DFT results

Within r2SCAN, the La-Co-Sn compound La2CoSn2 in C2/m, no. 12 is found to have a mean Bader basin volume (La) of 25.3 Å³, a mean Bader basin volume (Co) of 21.0 Å³ and a mean Bader basin volume (Sn) of 33.0 Å³.
calcium tin nitride (Ca7Sn3N2) in Cmmm, no. 65 was studied in r2SCAN, where its mean Bader basin volume (Ca) equals 14.8 Å³, its mean Bader basin volume (Sn) equals 48.0 Å³ and its mean Bader basin volume (N) equals 20.5 Å³.
rock-salt YP in Fm-3m was studied in r2SCAN, where its mean Bader basin volume (Y) equals 15.0 Å³ and its mean Bader basin volume (P) equals 30.9 Å³.
Within r²SCAN+rVV10, rubidium sodium uranium selenide (Rb3NaU2Se6) in C2/m, no. 12 is found to have a mean Bader basin volume (Rb) of 28.6 Å³, a mean Bader basin volume (Na) of 9.9 Å³, a mean Bader basin volume (U) of 21.2 Å³ and a mean Bader basin volume (Se) of 39.1 Å³.
the Sr-Pt-Cu compound Sr4Pt3Cu in Pmm2, no. 25 was studied in r2SCAN, where its mean Bader basin volume (Sr) equals 20.4 Å³, its mean Bader basin volume (Pt) equals 34.9 Å³ and its mean Bader basin volume (Cu) equals 27.6 Å³.
Within r2SCAN, C14 Cr2Ti is found to have a mean Bader basin volume (Ti) of 10.4 Å³ and a mean Bader basin volume (Cr) of 14.7 Å³.
Within r2SCAN, ZnHoPO in R-3m, no. 166 is found to have a mean Bader basin volume (Ho) of 14.1 Å³, a mean Bader basin volume (Zn) of 12.8 Å³, a mean Bader basin volume (P) of 23.7 Å³ and a mean Bader basin volume (O) of 14.0 Å³.
the La-Y compound La4Y5 in I4/mmm, no. 139 was studied in r2SCAN, where its mean Bader basin volume (La) equals 38.6 Å³ and its mean Bader basin volume (Y) equals 33.5 Å³.
Within r²SCAN+rVV10, C19H11Cl2MnN3 in P-1, no. 2 is found to have a mean Bader basin volume (Mn) of 12.5 Å³, a mean Bader basin volume (C) of 9.9 Å³, a mean Bader basin volume (N) of 13.9 Å³, a mean Bader basin volume (H) of 6.8 Å³ and a mean Bader basin volume (Cl) of 36.1 Å³.
Within r2SCAN, the La-Ni-Zn compound LaNiZn3 in Cmcm, no. 63 is found to have a mean Bader basin volume (La) of 22.4 Å³, a mean Bader basin volume (Ni) of 17.6 Å³ and a mean Bader basin volume (Zn) of 16.9 Å³.
Within r2SCAN, strontium palladium platinum germanide (SrPdPt2Ge2) in P-3m1, no. 164 is found to have a mean Bader basin volume (Sr) of 18.9 Å³, a mean Bader basin volume (Pd) of 15.8 Å³, a mean Bader basin volume (Pt) of 23.9 Å³ and a mean Bader basin volume (Ge) of 16.8 Å³.
nickel chromium chloride (NiCrCl6) in P-31m, no. 162 was studied in r²SCAN+U+rVV10, where its mean Bader basin volume (Ni) equals 9.3 Å³, its mean Bader basin volume (Cr) equals 8.7 Å³ and its mean Bader basin volume (Cl) equals 26.7 Å³.
lanthanum palladium antimonide (LaPd2Sb2) in P4/nmm, no. 129 was studied in r2SCAN, where its mean Bader basin volume (La) equals 23.6 Å³, its mean Bader basin volume (Pd) equals 21.1 Å³ and its mean Bader basin volume (Sb) equals 24.5 Å³.
La5CoAl2 in Pbam was studied in r2SCAN, where its mean Bader basin volume (La) equals 27.9 Å³, its mean Bader basin volume (Co) equals 27.8 Å³ and its mean Bader basin volume (Al) equals 35.9 Å³.
Within r2SCAN, Ta4VMo3 in Pmmm is found to have a mean Bader basin volume (Ta) of 16.4 Å³, a mean Bader basin volume (V) of 12.7 Å³ and a mean Bader basin volume (Mo) of 18.1 Å³.
the Hf-Zr-Zn compound Hf5ZrZn6 in Immm, no. 71 was studied in r2SCAN, where its mean Bader basin volume (Hf) equals 16.7 Å³, its mean Bader basin volume (Zr) equals 16.4 Å³ and its mean Bader basin volume (Zn) equals 18.8 Å³.
Nb3FeSe8S2 in Pm, no. 6 was studied in r²SCAN+rVV10, where its mean Bader basin volume (Fe) equals 10.7 Å³, its mean Bader basin volume (Nb) equals 12.8 Å³, its mean Bader basin volume (Se) equals 25.1 Å³ and its mean Bader basin volume (S) equals 24.3 Å³.
VEuSi2O7 in C2, no. 5 was studied in r²SCAN+U, where its mean Bader basin volume (Eu) equals 15.6 Å³, its mean Bader basin volume (V) equals 7.9 Å³, its mean Bader basin volume (Si) equals 2.8 Å³ and its mean Bader basin volume (O) equals 14.3 Å³.
Within r2SCAN, CaAlSi2 in Pnma is found to have a mean Bader basin volume (Ca) of 14.0 Å³, a mean Bader basin volume (Al) of 10.0 Å³ and a mean Bader basin volume (Si) of 27.2 Å³.
Within r2SCAN, Y10Ge3Se7 in C2/m, no. 12 is found to have a mean Bader basin volume (Y) of 16.1 Å³, a mean Bader basin volume (Ge) of 34.8 Å³ and a mean Bader basin volume (Se) of 32.1 Å³.
Tl2CeU2Se6 in C2/m was studied in r²SCAN+rVV10, where its mean Bader basin volume (Tl) equals 32.7 Å³, its mean Bader basin volume (Ce) equals 21.5 Å³, its mean Bader basin volume (U) equals 21.8 Å³ and its mean Bader basin volume (Se) equals 36.5 Å³.
Ti2Nb3Sn2 in C2/m was studied in r2SCAN, where its mean Bader basin volume (Ti) equals 13.3 Å³, its mean Bader basin volume (Nb) equals 18.3 Å³ and its mean Bader basin volume (Sn) equals 24.5 Å³.
Within r2SCAN, La2Au4ZnBi in P-3m1 is found to have a mean Bader basin volume (La) of 21.8 Å³, a mean Bader basin volume (Au) of 25.5 Å³, a mean Bader basin volume (Zn) of 17.6 Å³ and a mean Bader basin volume (Bi) of 29.1 Å³.
Within r²SCAN+U, CoMgTeO6 in P312, no. 149 is found to have a mean Bader basin volume (Mg) of 5.0 Å³, a mean Bader basin volume (Co) of 6.6 Å³, a mean Bader basin volume (Te) of 8.4 Å³ and a mean Bader basin volume (O) of 12.5 Å³.